{"formula": "Sn3Si3N8", "sg": "Pm", "case": "neutral Xe interstitial, 28-atom cell, from the pure elements", "xc": "LAK", "remark": "doubtful: it includes the strain energy of another functional's geometry", "ΔEf [eV]": 4.83}
{"formula": "Pd6Si2Ge", "sg": "P3", "case": "neutral Si vacancy (site 2 of 2), 27-atom cell, from the pure elements", "xc": "LDA", "remark": "doubtful: it includes the strain energy of another functional's geometry", "ΔEf [eV]": 3.21}
{"formula": "inverse Heusler RuMn2Si", "sg": "F-43m, No. 216", "case": "neutral Ru-on-Si antisite defect, 32-atom supercell, referenced to the pure elements", "xc": "MACE-MPA-0 (machine-learned potential)", "ΔEf [eV]": 2.27}
{"formula": "SnGeSi6", "sg": "P-42m, No. 111", "case": "neutral vacancy on the Ge sublattice, 32-atom supercell, referenced to the pure elements", "xc": "SCAN", "remark": "doubtful: it includes the strain energy of another functional's geometry", "ΔEf [eV]": 3.27}